Q: What does DD-r2SCAN give for the (La_Hf + C_O) complex in monoclinic hafnium(IV) oxide (on the O site with 4 Hf neighbours at a mean 2.20 Å, net spin 1 μB at charge 0 and 0 μB at charge -1) (remark: the host also self-traps holes; such values missed their lab check)?
A: The emission linewidth at 0 K for hole capture by the -1 charge state is 0.53 eV.

Task: estimate the HSE06 result for the (C_i + Mg_Si) complex in 4H-carborundum in P6_3mc (on the quasi-cubic site of Si, net spin 1 μB at charge +1 and 0 μB at charge 0, in a metastable form at charge +1) (remark: such values missed their lab check).
Answer: spectral width of the emission at T = 0 K (e⁻ capture, initial q = +1) 0.40 eV